Computed values

Formula & Case & Method & Remark & Result \\
\hline
gaseous hexafluorobutadiene (C4F6) & F atom (bonded to C; F-C 1.31 Å; one of 4 alike), free molecule & all-electron r2SCAN ΔSCF on r2SCAN+rVV10 geometries & - & F 1s core-electron binding energy shift (ΔCEBE) relative to F bound to H in an isolated HF molecule 0.45 eV \\
(001) facet of monoclinic-phase HfO$_2$, fluorinated to 7.6 bridging F per nm² & F atom (in ClF2; bonded to Cl; F-Cl 1.71 Å) of reacted ClF3 (split into ClF2 (on O) and F (on Hf)), surface coverage 0.95 nm⁻² & r2SCAN ΔSCF on r2SCAN+rVV10 geometries & not checked against measurements; one of several forms of this termination; the surface is metastable, as it has a lower form; other products may be lower & ΔBE F 1s vs. gaseous ClF$_3$ reference averaged over 3 F atoms bonded to Cl -2.76 eV; ΔBE_i(F 1s) vs. gas-phase ClF$_3$ (F bonded to Cl), mean over 3 such atoms -0.80 eV; final-state (screening) contribution to the F 1s binding-energy shift relative to F bonded to Cl in gaseous ClF$_3$, averaged over 3 such atoms -1.96 eV \\
hydroxyl-terminated α-Al$_2$O$_3$(0001) at a bridging OH coverage of 15.3 nm⁻² & F atom (in F4W; bonded to W; one of 4 alike) of the adsorbed product of the step O-H* + O-WF5* → (O)2WF4* + HF (earlier: WF6 binds at O-H and loses F as HF), surface coverage 0.73 nm⁻² & PBEsol ΔSCF on r2SCAN+rVV10 geometries & not checked against measurements; the product may have lower forms & F 1s core-electron binding energy shift (ΔCEBE) relative to F bound to W in an isolated WF$_6$ molecule -4.52 eV \\
Si(100)-(2×1):H,NH$_2$ with one of each on every dimer and all NH$_2$ along the same edge of the row & F atom (bonded to Si; 1.6 Å above the adsorbate-free surface's top heavy atom) of intact adsorbed SiF4, surface coverage 0.85 nm⁻² & PBEsol ΔSCF on r2SCAN+rVV10 geometries & not checked against measurements & F 1s core-electron binding energy shift (ΔCEBE) relative to F bound to Si in an isolated SiF$_4$ molecule -4.43 eV \\
baddeleyite (zirconium oxide) & complex of a fluorine substitutional on oxygen and a chlorine substitutional on oxygen ($\mathrm{F_{O}}$–$\mathrm{Cl_{O}}$), charge 0, on the O site with 3 Zr at 2.05 to 2.16 Å, atom: F with 3 Zr at 2.16 to 2.32 Å, 5 O at 2.51 to 2.74 Å and 1 Cl at 2.59 Å, part of the defect & r2SCAN ΔSCF & such values missed their lab check, which had only other elements & F 1s core-level shift with respect to F_O in the +1 charge state -0.58 eV; initial-state component of the F 1s XPS chemical shift, referenced to fluorine substituting for oxygen in the +1 charge state -0.38 eV; core-hole screening contribution to the F 1s binding-energy shift with respect to substitutional F_O with charge +1 -0.20 eV \\
fluorite calcium difluoride & complex of hydrogen at an interstitial site and a lanthanum substitutional on calcium ($\mathrm{H_{i}}$–$\mathrm{La_{Ca}}$), charge 0, atom: F with 3 Ca at 2.26 to 2.39 Å and 1 La at 2.40 Å, 2.4 Å from the defect & PBEsol ΔSCF on r2SCAN geometries & such values missed their lab check, which had only other elements & E$_B$(F 1s) − E$_B$(F 1s, perfect crystal) 0.24 eV \\
bare w-ZnO(10-10) & F atom (in F5Mo; bonded to Mo, and to Zn of the surface; F-Mo 2.01 Å, F-surface Zn 1.94 Å) of reacted MoF6 (split into F5MoO (with O from the slab, on Zn) and F (on Zn)), surface coverage 0.75 nm⁻² & HSE06 ΔSCF on r2SCAN+rVV10 geometries & not checked against measurements; other products may be lower & F 1s core-electron binding energy shift (ΔCEBE) relative to F bound to Mo in an isolated MoF$_6$ molecule -2.33 eV \\
C-type scandium(III) oxide & complex of a fluorine substitutional on oxygen and a fluorine substitutional on oxygen ($\mathrm{F_{O}}$–$\mathrm{F_{O}}$), charge 0, atom: F with 4 Sc at 2.06 to 2.66 Å, 1 F at 2.35 Å and 2 O at 2.59 to 2.66 Å, part of the defect & PBEsol ΔSCF on r2SCAN geometries & such values missed their lab check, which had only other elements & F 1s core-level shift with respect to F_O in the +1 charge state -0.70 eV \\
Si$_{0.5}$Ge$_{0.5}$(100) with OH and H coadsorbed at the Si and Ge sites, respectively, of every dimer, on alternate sides of the row & F atom (in F6Mo; bonded to Mo; accepting an H bond from O; one of 5 alike) of reacted MoF6 (split into F5Mo (on Ge) and F (on Si)), surface coverage 0.82 nm⁻² & r2SCAN ΔSCF on r2SCAN+rVV10 geometries & not checked against measurements; one random arrangement of the alloy; other products may be lower; less sure, as electrons probably drifted into a level that the hole pulls down & F 1s core-electron binding energy shift (ΔCEBE) relative to F bound to Mo in an isolated MoF$_6$ molecule -4.26 eV; F 1s core-level shift minus its initial-state part, relative to F bonded to Mo in gas-phase MoF$_6$ -2.49 eV \\
bare In$_{0.5}$Ga$_{0.5}$As (110) substrate & F atom (in F3S, which has no bond to the surface; bonded to S; F-S 1.58 Å) of reacted SF6 (split into F3S (with no bond to the surface), F (on In), F (on As) and F (on Ga)), surface coverage 0.69 nm⁻² & HSE06 ΔSCF on r2SCAN+rVV10 geometries & not checked against measurements; the alloy is an ordered stand-in; other products may be lower; less sure, as electrons probably drifted into a level that the hole pulls down & F 1s core-electron binding energy shift (ΔCEBE) relative to F bound to S in an isolated SF$_6$ molecule -2.08 eV \\
Al(111) (clean surface) & F atom (bonded to C; F-C 1.34 Å; one of 2 alike) of intact adsorbed hexafluorobutadiene, surface coverage 0.91 nm⁻² & PBEsol ΔSCF on r2SCAN+rVV10 geometries & not checked against measurements; at best metastable, as a reacted form is lower & ΔE$_B$(F 1s) + Φ(adsorbate-free surface), relative to gaseous C$_4$F$_6$ F bonded to C at 1.35 Å -2.71 eV \\
bare NiAl (110) substrate & F atom (bonded to C; one of 6 alike) of intact adsorbed hexafluoroacetylacetone (enol), surface coverage 1.08 nm⁻² & r2SCAN ΔSCF on r2SCAN+rVV10 geometries & not checked against measurements & core-level F 1s binding-energy shift (relative to F bonded to C in gaseous Hhfac, a mean over 6 such atoms, after adding the adsorbate-free surface's work function) -2.13 eV; initial-state part of the F 1s shift (relative to F bonded to C in gaseous Hhfac, a mean over 6 such atoms, after adding the adsorbate-free surface's work function) -0.23 eV; final-state (screening) part of the F 1s shift (relative to F bonded to C in gaseous Hhfac, a mean over 6 such atoms, after adding the adsorbate-free surface's work function) -1.90 eV \\
pristine rutile TiO$_2$(110) & F atom (in F4Mo; bonded to Mo; F-Mo 1.85 Å; one of 2 alike) of reacted MoF6 (split into F4MoO (with O from the slab, on O and Ti) and 2 × F (on Ti)), surface coverage 0.87 nm⁻² & r2SCAN ΔSCF on r2SCAN+rVV10 geometries & not checked against measurements; other products may be lower & F 1s core-electron binding energy shift (ΔCEBE) relative to F bound to Mo in an isolated MoF$_6$ molecule -3.05 eV; F 1s binding-energy shift excluding final-state relaxation, relative to F bound to Mo in gaseous MoF$_6$ -1.69 eV; F 1s core-level shift minus its initial-state part, relative to F bonded to Mo in gas-phase MoF$_6$ -1.36 eV \\
hydroxylated hexagonal La$_2$O$_3$(0001) (10.0 OH/nm²) & F atom (bonded to La of the surface; accepting 3 H bonds from O) of reacted HF (split into F (on La) and H (on O)), surface coverage 0.83 nm⁻² & r2SCAN ΔSCF on r2SCAN+rVV10 geometries & not checked against measurements; one of several forms of this termination; the surface is metastable, as it has a lower form; other products may be lower; a little less sure, as it converged slowly & F 1s core-electron binding energy shift (ΔCEBE) relative to F bound to H in an isolated HF molecule -7.10 eV; F 1s core-level shift minus its initial-state part, relative to F bonded to H in gas-phase HF -3.60 eV \\
α-cristobalite SiO$_2$(101) surface with 2.4 OSi(CH3)3 and 2.4 OH groups per nm² & F atom (bonded to Si of the surface) of reacted SF4 (split into CH3F3S (with CH3 from the slab, with no bond to the surface) and F (on Si)), surface coverage 0.61 nm⁻² & PBEsol ΔSCF on r2SCAN+rVV10 geometries & not checked against measurements; one of several forms of this termination; other products may be lower & ΔBE F 1s vs. gaseous SF$_4$ reference averaged over 4 F atoms bonded to S -2.88 eV \\